Calculated properties

PBEsol on HSE06 geometries run on α-gallium mononitride, complex formed by an As dopant on a N site and a P dopant on a N site, charge +1, spin 1/2, about C1 symmetry, nucleus: Ga with 2 N at 1.87 Å, 1 P at 2.23 Å and 1 As at 2.30 Å, 2.3 Å from the atom with the most spin (remark: the sign means little, as η is near 1) finished: ⁶⁹Ga nuclear quadrupole coupling eQV_zz/h = 33.2 MHz
HSE06 hybrid DFT run on bixbyite diindium trioxide in Ia-3, cubic, Sr dopant on an In site, at the 8a Wyckoff position with 6 O nearest neighbours, average distance 2.18 Å (remark: a further charge may be stable; not checked against measurements) finished: lowest stable net charge = -1 e
PBEsol on r2SCAN+rVV10 geometries run on a shorted capacitor of tetragonal (P4mm) PbTiO3 (001) between Au(001) electrodes, 17 cation planes thick, ending in TiO2, fcc Au strained to fit the film, abrupt single-domain model (remark: the same calculation in HSE06 missed its lab check; the electrode is strained by up to 5.7%; sensitive to the k-mesh; a band edge is near the Fermi level in r2SCAN+rVV10, so carriers may spill into the film) finished: electron barrier height for polarization directed away from the interface = 0.96 eV, φ_Bn at the interface where P points from the film into the electrode = 0.13 eV, hole barrier height for polarization directed away from the interface = 0.69 eV, hole barrier height for polarization directed toward the interface = 1.52 eV
r2SCAN ΔSCF on r2SCAN+rVV10 geometries run on bare monoclinic HfO2(001), N atom (bonded to N) of intact adsorbed N2, coverage 0.95 per nm² (remark: not checked against measurements; the surface is metastable, as it has a lower form; less sure, as electrons probably drifted into a level that the hole pulls down) finished: N 1s core-level shift (CLS) from N bonded to N in the free N2 molecule = -2.07 eV, final-state contribution ΔE_final to the N 1s BE shift from N bonded to a neighboring N in gaseous N2 = -3.47 eV
r2SCAN+rVV10//rev-vdW-DF2 run on SiH2Cl–H bond-breaking step SiH3Cl* → SiH2Cl* + H* on Si-terminated CoSi2(111) with 3.6 CO nm⁻² preadsorbed, in-plane cell area 1.12 nm² (remark: not checked against measurements) finished: reaction energy relative to isolated adsorbed species, without coadsorbate interactions = -0.61 eV
transition-state theory on r2SCAN+rVV10 run on amorphous Y2O3, one Ar atom, at one cell's bottleneck, centred 1.89 Å from the nearest atom of the undisturbed glass, closest contact Ar to O 2.43 Å (remark: not checked against measurements; a learned potential made the glass; bonds of the glass change; the gas only turns or shifts at the saddle; the barrier is only a lower bound for its path; a lower path may be missing; uncertain by an order of magnitude or more; a real film may be far more permeable) finished: log10 of that cell's dilute-gas permeability in mol/(m s Pa) at 25 °C = -82.1, log10 of that cell's dilute-gas permeability in mol/(m s Pa) at 200 °C = -57.0, log10 of that cell's dilute-gas permeability in mol/(m s Pa) at 400 °C = -44.2
HSE06-D3(BJ)//r2SCAN+rVV10 run on hydroxylated hexagonal La2O3(0001), with 10.0 OH per nm², reaction O-H* + TaCl5 → O-TaCl4* + HCl (first ligand exchange), 1.20 nm² cell (remark: not checked against measurements) finished: overall reaction energy, from separated reactants to separated products = -2.60 eV, reaction energy excluding product desorption (separated reactants to adsorbed products) = -2.96 eV, product desorption energy = 0.37 eV
optB86b-vdW on r2SCAN geometries run on TiSi in Pnma, dissolved Pt, rich limits set by the pure elements or spontaneous vacancies, ignoring other compounds (remark: not checked against measurements) finished: equilibrium activation energy for diffusion by the interstitial mechanism, relative to its most stable site (Ti-rich limit) = 5.63 eV, equilibrium activation energy for diffusion by the interstitial mechanism, relative to its most stable site (Si-rich limit) = 4.21 eV
r2SCAN+rVV10 run on hydroxylated α-cristobalite SiO2(101) (single silanols, 4.9 OH/nm²), band of the bend of OH bonded to Si (mixed with the Si-O stretch of OH bonded to Si; motion of the slab's own bonds; 5 modes per cell) at the reacting site after the step O-SiMe3* + Al2Me6 → O-Al2Me5* + SiMe4 (earlier: SiMe3(NMe2) binds at O-H and loses NMe2 as HNMe2), in-plane cell area of 1.6 nm² (remark: the product may have lower forms) finished: relative contribution of the named vibration to the band = 57 %
transition-state theory on RPBE with PBEsol's prefactor run on lone aluminum adatom at a B step on Al(111) whose edge has cobalt in every second site (remark: the same calculation in r2SCAN+rVV10 missed its lab check on barriers; the adatom is metastable, as it's lower once it enters or rearranges the surface; the clean slab's structure differs between functionals; the added element's arrangement is assumed; only a scale, as the barrier is under 3 kT) finished: hopping rate per path for step descent at 25 °C = 2.4e+12 s⁻¹, hopping rate per path for step descent at 100 °C = 2.6e+12 s⁻¹, hopping rate per path for step descent at 250 °C = 2.9e+12 s⁻¹, hopping rate per path for step descent at 400 °C = 3.1e+12 s⁻¹
HISS run on extra H atom at an interstitial site near the amorphous HfO2/amorphous Al2O3 interface, 1.0 Å into the amorphous Al2O3 from interface 1, bonded to 1 O in charge +1 and to 1 Al + 1 Hf in charge -1, E_F at the VBM of amorphous HfO2, vs. H2 molecules (remark: one site in one model; not checked against measurements) finished: formation energy, charge state +1 = -3.65 eV, formation energy, charge state -1 = 5.01 eV
r2SCAN+rVV10 run on bare Pt(111) surface, band of the symmetric Mo-Cl stretch of Cl bonded to Mo (one mode per cell) at the reacting site after the step MoO2Cl2 → MoOCl2* + O*, in-plane cell area of 1.1 nm² (remark: the product may have lower forms) finished: bond length averaged over the stretching bonds = 2.276 Å, Cartesian interatomic force constant along the bond = 11.7 eV/Å²
r2SCAN-D4//ωB97X-D3(BJ) run on gas-phase ion-pair formation e⁻ + GaH2(hmds) → GaH(hmds)⁺ + H⁻ + e⁻, hmds: bis(trimethylsilyl)amido (remark: not checked against measurements) finished: thermochemical threshold at 0 K = 8.46 eV
rev-vdW-DF2 run on outward diffusion of H at the Co/Si-terminated CoSi(100) surface, 1.3 H atoms/nm², from its most stable site 2.15 to 4.3 Å deep to that up to 2.15 Å deep (remark: not checked against measurements; not the effective barrier, as the route passes a lower minimum that would trap the atom) finished: transition-state energy relative to the initial state, excluding zero-point energy = 0.31 eV
HSE06 ΔSCF on r2SCAN+rVV10 geometries run on clean anatase TiO2(101), N atom (bonded to 2 H and C, and to Ti of the surface) of intact adsorbed aniline, 0.86 nm⁻² coverage (remark: not checked against measurements) finished: N 1s CLS vs. N bonded to 2 H and C in gaseous benzenamine = 0.51 eV
HSE06 (relaxed in HSE06) + transition-state theory with r2SCAN prefactors run on H_i defect in amorphous In-Zn oxide, cation ratio In:Zn = 1:5, site-averaged (remark: a learned potential made the glass; not checked against measurements; in r2SCAN it would probably ionise first at some sites; a larger cell would probably lower r2SCAN's barrier at some sites) finished: log10 of the jump rate in Hz at 100 °C, lowest-barrier H hop between metal neighbours, charge state -1 = 0.3